Relaxed structures from a DFT study of these cases:
- the O-S pair (O off-centre on a vacant Ir site and S off-centre on a vacant Ir site) in Ir (Fm-3m); 108-site supercell
- O off-centre on a vacant Ir site in Ir (Fm-3m); 108-site supercell
- S off-centre on a vacant Ir site in Ir (Fm-3m); 108-site supercell

They can include metastable forms, forms that only their symmetry keeps from distorting, and reference structures, such as a clean host or a free molecule. Many lattices were held, and may come from another functional. Learned potentials proposed many of the starting structures, and made any amorphous part.

A supercell with O in place of Ir and S in place of Ir (106 Ir, 1 O and 1 S atoms), relaxed in r2SCAN:
108
Lattice="0 -11.5579 0 -11.5579 0 0 0 0 -11.5579" pbc="T T T"
Ir -3.851 -3.845 -11.554
Ir -5.771 -1.927 -11.553
Ir -1.925 -1.927 -11.557
Ir -3.848 -0.001 -11.556
Ir -11.555 -3.854 -11.548
O -0.683 -10.303 -10.315
Ir -9.644 -7.759 -9.657
Ir -9.596 -11.522 -9.631
Ir -7.669 -9.627 -9.648
Ir -3.848 -9.619 -9.622
Ir -5.782 -7.695 -9.632
Ir -1.935 -7.686 -9.625
Ir -7.721 -5.794 -9.634
Ir -3.857 -5.771 -9.633
Ir -0.001 -5.797 -9.633
Ir -9.626 -3.857 -9.631
Ir -5.793 -3.872 -9.637
Ir -1.916 -3.854 -9.629
Ir -11.548 -1.923 -9.622
Ir -7.705 -1.927 -9.63
Ir -3.855 -1.933 -9.63
Ir -5.78 -0.002 -9.632
Ir -1.977 -0.043 -9.524
S -10.302 -9.639 -8.375
Ir -7.698 -11.555 -7.691
Ir 0 -11.522 -7.669
Ir -5.805 -9.631 -7.694
Ir -1.957 -9.621 -7.663
Ir -0.025 -7.759 -7.718
Ir -7.704 -7.714 -7.696
Ir -3.858 -7.698 -7.7
Ir -9.629 -5.811 -7.703
Ir -5.785 -5.773 -7.704
Ir -1.931 -5.778 -7.705
Ir -7.712 -3.857 -7.707
Ir -3.868 -3.855 -7.704
Ir 0.001 -3.857 -7.699
Ir -9.621 -1.907 -7.695
Ir -5.784 -1.938 -7.707
Ir -1.927 -1.94 -7.696
Ir -3.866 -0.005 -7.694
Ir -9.618 -11.555 -5.771
Ir -7.723 -9.637 -5.797
Ir -3.867 -9.633 -5.77
Ir -9.622 -7.714 -5.778
Ir -5.788 -7.704 -5.777
Ir -1.933 -7.699 -5.775
Ir -7.708 -5.782 -5.782
Ir -3.852 -5.774 -5.776
Ir -0.002 -5.794 -5.795
Ir -9.633 -3.857 -5.785
Ir -5.78 -3.854 -5.774
Ir -1.931 -3.85 -5.777
Ir -11.557 -1.927 -5.779
Ir -7.701 -1.925 -5.775
Ir -3.856 -1.931 -5.769
Ir -5.779 -0.006 -5.778
Ir -1.933 -0.008 -5.771
Ir -0.016 -9.627 -5.743
Ir -9.62 -9.631 -3.879
Ir -5.788 -9.634 -3.862
Ir -7.703 -7.704 -3.862
Ir -3.862 -7.701 -3.856
Ir -0.001 -7.695 -3.855
Ir -9.63 -5.773 -3.859
Ir -5.782 -5.777 -3.856
Ir -7.7 -3.854 -3.854
Ir -3.85 -3.851 -3.852
Ir -0.006 -3.872 -3.866
Ir -9.633 -1.938 -3.857
Ir -5.778 -1.925 -3.852
Ir -7.704 -0.006 -3.853
Ir 0 -0.002 -3.854
Ir -1.927 -9.631 -3.845
Ir -1.933 -5.775 -3.849
Ir -1.922 -1.927 -3.845
Ir -3.852 0.001 -3.844
Ir -11.548 -9.619 -1.922
Ir -7.696 -9.633 -1.941
Ir -3.862 -9.632 -1.936
Ir -9.626 -7.698 -1.932
Ir -5.782 -7.701 -1.935
Ir -1.928 -7.691 -1.938
Ir -7.702 -5.774 -1.925
Ir -3.855 -5.771 -1.929
Ir -0.001 -5.771 -1.93
Ir -9.631 -3.855 -1.942
Ir -5.779 -3.851 -1.924
Ir -1.923 -3.845 -1.925
Ir -11.557 -1.933 -1.929
Ir -7.695 -1.931 -1.93
Ir -3.85 -1.924 -1.923
Ir -9.621 -0.005 -1.94
Ir -5.77 0.001 -1.925
Ir -1.925 -0.001 -1.921
Ir -11.451 -0.043 -0.051
Ir -9.589 -9.621 -0.03
Ir -5.772 -9.631 -0.001
Ir -1.974 -9.515 -0.048
Ir -11.552 -7.686 -0.009
Ir -7.701 -7.699 -0.007
Ir -3.864 -7.691 -0.002
Ir -9.631 -5.778 -0.005
Ir -5.776 -5.775 -0.007
Ir -1.93 -5.774 -0.003
Ir -7.703 -3.85 -0.005
Ir -9.622 -1.94 -0.001
Ir -7.697 -0.008 -0.007

A supercell with O in place of Ir and S in place of Ir (106 Ir, 1 O and 1 S atoms), relaxed in r2SCAN:
108
Lattice="0 -11.5579 0 -11.5579 0 0 0 0 -11.5579" pbc="T T T"
Ir -9.624 -9.623 -11.55
Ir -11.549 -7.698 -11.55
Ir -7.71 -7.703 -11.556
Ir -9.629 -5.784 -11.556
O -0.768 -10.399 -10.378
Ir -3.879 -1.953 -9.654
Ir -9.621 -11.555 -9.628
Ir -7.729 -9.63 -9.631
Ir -3.871 -9.606 -9.648
Ir -9.659 -7.732 -9.632
Ir -5.788 -7.694 -9.626
Ir -1.924 -7.695 -9.628
Ir -11.556 -5.803 -9.631
Ir -7.706 -5.78 -9.63
Ir -3.855 -5.776 -9.632
Ir -9.62 -3.861 -9.626
Ir -5.791 -3.865 -9.633
Ir -1.926 -3.837 -9.644
Ir -11.533 -1.944 -9.648
Ir -7.702 -1.929 -9.632
Ir -5.763 0 -9.644
S -1.886 -11.518 -8.985
Ir -9.659 -9.638 -7.732
Ir -5.783 -9.632 -7.699
Ir -1.929 -9.595 -7.673
Ir -7.712 -7.708 -7.708
Ir -3.851 -7.702 -7.7
Ir -0.006 -7.733 -7.732
Ir -9.634 -5.786 -7.708
Ir -5.78 -5.775 -7.699
Ir -1.928 -5.778 -7.705
Ir -7.701 -3.854 -7.699
Ir -3.853 -3.853 -7.701
Ir -0.001 -3.857 -7.699
Ir -1.929 -1.95 -7.694
Ir -9.629 -1.925 -7.7
Ir -5.78 -1.927 -7.701
Ir -11.522 -0.003 -7.673
Ir -7.705 -0.002 -7.705
Ir -3.876 -0.003 -7.694
Ir -11.547 -9.621 -5.784
Ir -7.719 -9.63 -5.79
Ir -3.865 -9.621 -5.762
Ir -9.63 -7.704 -5.784
Ir -5.785 -7.701 -5.777
Ir -1.928 -7.688 -5.762
Ir -7.709 -5.783 -5.781
Ir -3.852 -5.779 -5.775
Ir 0.001 -5.793 -5.79
Ir -9.628 -3.859 -5.777
Ir -5.781 -3.854 -5.778
Ir -1.928 -3.86 -5.766
Ir -11.548 -1.938 -5.762
Ir -7.706 -1.926 -5.775
Ir -3.858 -1.932 -5.764
Ir -9.614 -0.002 -5.762
Ir -5.786 -0.002 -5.766
Ir -1.93 -0.004 -5.747
Ir -9.63 -9.631 -3.854
Ir -5.8 -9.629 -3.866
Ir -7.705 -7.701 -3.855
Ir -3.862 -7.703 -3.852
Ir 0 -7.704 -3.854
Ir -9.627 -5.779 -3.855
Ir -5.779 -5.777 -3.853
Ir -11.556 -3.874 -3.866
Ir -7.703 -3.853 -3.853
Ir -3.856 -3.852 -3.851
Ir -9.63 -1.935 -3.852
Ir -5.779 -1.93 -3.851
Ir -3.854 -11.555 -3.846
Ir 0.001 -11.555 -3.85
Ir -1.923 -9.631 -3.85
Ir -1.929 -5.764 -3.846
Ir -1.923 -1.928 -3.846
Ir -7.69 -0.002 -3.846
Ir -5.779 -11.552 -1.93
Ir -11.546 -9.62 -1.912
Ir -7.707 -9.629 -1.926
Ir -3.859 -9.627 -1.931
Ir -9.628 -7.702 -1.924
Ir -5.785 -7.702 -1.932
Ir -1.926 -7.69 -1.943
Ir -11.555 -5.78 -1.926
Ir -7.705 -5.779 -1.923
Ir -3.856 -5.774 -1.93
Ir -9.628 -3.858 -1.932
Ir -5.779 -3.852 -1.922
Ir -1.921 -3.853 -1.93
Ir -11.554 -1.932 -1.931
Ir -7.7 -1.93 -1.93
Ir -3.852 -1.926 -1.923
Ir -9.616 0.001 -1.943
Ir -1.929 -0.003 -1.911
Ir -3.847 -11.555 -0.005
Ir -5.782 -9.628 0.001
Ir -1.997 -9.531 -0.043
Ir -3.862 -7.691 -0.007
Ir -5.781 -5.778 -0.008
Ir -1.928 -5.777 0.001
Ir -11.554 -3.856 0.001
Ir -7.704 -3.855 -0.008
Ir -3.85 -3.847 -0.003
Ir -9.618 -1.936 -0.007
Ir -5.773 -1.923 -0.003
Ir -1.923 -1.921 -0.005
Ir -11.458 -0.07 -0.043
Ir -7.704 -0.002 0.001
